Computed values

According to HISS, an O vacancy near the SiO2/polar-GaN interfaces (N-face (000-1) GaN/a-SiO2 interface 2, site 2.7 Å into the SiO2, bonded to 2 Si) (remark: one site in one model; shallow levels aren't counted) has a stable charge with the Fermi level at the VBM of GaN of 2 e and a stable charge with the Fermi level at the CBM of GaN of 0.00 e.
According to TASK, H_i near the Al2O3/GaN(0001) interface (a-Al2O3/GaN(000-1) (N face) interface 2, 4.6 Å into the a-Al2O3, 1 O bonded at q = +1, 1 Al bonded at q = -1) (remark: one site in one model; shallow levels aren't counted; its depth differs with its charge) has a stable charge with the Fermi level at the VBM of GaN of 1 e and a stable charge with the Fermi level at the CBM of GaN of -1 e.
According to TASK, a near-interface V_N in a pseudomorphic Al0.25Ga0.75N/GaN(0001) heterostructure (interface 1: Ga-polar GaN(0001) in contact with Al0.25Ga0.75N, site 3.5 Å into Al0.25Ga0.75N with 1 Al and 3 Ga neighbours) (remark: one site in one model; shallow levels aren't counted) has a stable charge with the Fermi level at the VBM of GaN of 3 e and a stable charge with the Fermi level at the CBM of GaN of -1 e.
At the HISS level, an N vacancy near the Si3N4/polar-GaN interfaces (N-face (000-1) GaN/a-Si3N4 interface 2, site 5.3 Å into the Si3N4, bonded to 3 Si) (remark: one site in one model; shallow levels aren't counted; includes a wider rearrangement of the stack; the defect moves or rebonds away from this site) shows a stable charge with the Fermi level at the VBM of GaN of 3 e and a stable charge with the Fermi level at the CBM of GaN of -1 e.